Computed values

Compound & Symmetry & Case & experiment & Theory & Result \\
\hline
CaZn$_2$Sb$_2$ & P-3m1 & +2% (0001) biaxial strain, out-of-plane dimension fixed & - & r2SCAN & mean nearest-neighbour distance 2.835 Å; smallest first-neighbour distance of zinc 2.729 Å; maximum first-shell bond length around zinc 2.794 Å \\
LaCu$_2$Si$_2$ & I4/mmm & - & - & r2SCAN & DOS near E$_F$ (about ±0.2 eV) 0.271 states/eV per atom \\
V & Im-3m & - & bulk modulus = 161.9 GPa (isothermal) & LDA & bulk modulus B 207 GPa \\
WMoSi & R3m & - & - & PBEsol & resistivity–mean free path product in the basal plane 5.975 10⁻¹⁶ Ω m²; c-axis resistivity scaling figure of merit (ρ$_{0λ}$) 7.458 10⁻¹⁶ Ω m² \\